## amorphous Ga-Zn mixed oxide with a molar Ga-to-Zn ratio of 5:1, O atom (bonded to 2 Ga and 1 Zn; 3.14 Å from the defect) at interstitial H (charge -1; as a hydroxyl; nearest metals Ga at 2.4 Å, Ga at 2.5 Å, Zn at 2.8 Å, Ga at 2.9 Å and Ga at 3.0 Å)
r2SCAN meta-GGA results
remark: such values missed their lab check; a learned potential made the glass; metals trap two of the electrons; includes a lasting rearrangement of the glass
C_Q(¹⁷O): 5.44 MHz
η (EFG): 0.49

## amorphous In-Ga mixed oxide with a molar In-to-Ga ratio of 2:1, O atom (bonded to 2 In and 1 Ga at 1.89 to 2.18 Å), non-defective cell, melt-quench realization 7
HSE06 on r2SCAN geometries results
remark: such values missed their lab check; a learned potential made the glass
C_Q(¹⁷O): 3.58 MHz